DFT results

ordered In₀.₅Ga₀.₅Se, sheet, bilayer, 180° twist, Se above a hollow site
functional: HSEsol
computed band gap: 1.7 eV

WS₂ (tungsten(IV) sulfide), sheet
functional: DFT (PBE)
computed band gap: 2.0 eV

Sn2SiGeC4 (P3m1), 3 + 3 superlattice
functional: PBEsol+D3(BJ)
computed band gap: 1.0 eV

ordered Al₀.₅Ga₀.₅As (P3m1), (3,3) superlattice
functional: HSE06@PBE
computed band gap: 1.6 eV

Pb2GeSn (P3m1)
functional: DFT (PBEsol)
computed band gap: 0.0 eV

SnSeTe, sheet, two layers, parallel, Te over Se
functional: r2SCAN+D3(BJ)
computed band gap: 0.0 eV

SrCaH4 (P4/mmm), 1 + 1 superlattice
functional: hybrid DFT (HSE06)
computed band gap: 1.1 eV

In2GaAlSb4 (Pm)
functional: DFT (PBE)
computed band gap: 0.0 eV

SnSiCS, sheet
functional: DFT (PBEsol)
computed band gap: 0.8 eV